First-principles data

At the DFT-PBEsol level, an ultrathin sheet of In$_{3}$Al$_{2}$GaSe$_{6}$ shows a CBM effective mass of 0.19 m₀.

According to PET-MAD-S 1.6 (machine-learned potential), Pd$_{3}$PtGe$_{2}$Si$_{2}$ (space group Pm, monoclinic) has a bulk modulus of 141 GPa.

At the SCAN level, a neutral C-site vacancy (next to 1 Si and 3 W) in WSiC$_{2}$ (space group P6$_{3}$mc, hexagonal) (32-atom simulation cell) shows a density of states within about 0.4 eV of the Fermi energy of 0.377 states/eV per atom.

According to PET-MAD-S 1.6 (machine-learned potential), the (11-20) surface of ScGaN2 (space group P3m1) (5.0 Å film) has a surface energy γ of 1.62 J m-2.

At the DFT-PBEsol level, InGaSc2Al2N6 (space group Cm) shows a volume per atom of 12.6 Å³/atom.

According to DFT (r2SCAN), KSn$_{2}$Cl$_{5}$ (space group Fmmm, orthorhombic) has a length of lattice vector a of 11.36 Å, a b lattice parameter of 11.36 Å and a unit-cell edge length c of 14.05 Å.

According to PBE+D3(BJ), ZnAl$_{2}$P$_{2}$I$_{2}$ (space group Fmm2, orthorhombic) has a length of lattice vector a of 7.684 Å, a b lattice parameter of 8.082 Å, a unit-cell edge length c of 11.98 Å, a ρ of 3.883 g/cm^3, a mean nearest-neighbour distance of 2.416 Å and a mean interlayer spacing ⟨d⟩ of 5.992 Å.

According to DFT (LDA), an ultrathin sheet of GeBi$_{2}$Te$_{4}$ (space group R$\bar{3}$m, rhombohedral) (1L) has a VBM depth below vacuum of 5.42 eV.

At the DFT-PBEsol level, SiGe (space group Cm, monoclinic) shows a calculated widest band gap in the vicinity of the Fermi level of 0.409 eV and a calculated E$_{gap}$ (HOMO-LUMO) of 0.409 eV. In experiments on Si0.5Ge0.5 (alloy, amorphous), the optical gap is 1.43 eV (film, hydrogenated a-Si,Ge:H, about 50 at.% Ge, magnetron sputtered, Tauc plot).

According to HSE06@PBE, a (010)-oriented surface of Ge$_{2}$STe (space group Cm, monoclinic) (t$_{film}$ = 6.0 Å) has a calculated E$_{g}$^dir of 1.494 eV.

At the DFT-PBEsol level, a (110)-oriented surface of Fe$_{2}$PtNi (space group Pmmm, orthorhombic) (t$_{film}$ = 8.5 Å) shows a net magnetic moment μ of 1.66 Bohr magnetons per atom.

According to MACE-MPA-0 (machine-learned potential), NbWC (space group P3m1, trigonal) has a G$_{H}$ of 65.78 GPa, an E$_{VRH}$ of 181.1 GPa, an elastic constant C$_{11}$ of 385.8 GPa, an elastic constant C$_{12}$ of 173.5 GPa, an elastic constant C$_{13}$ of 169.6 GPa and an elastic constant C$_{33}$ of 402.6 GPa.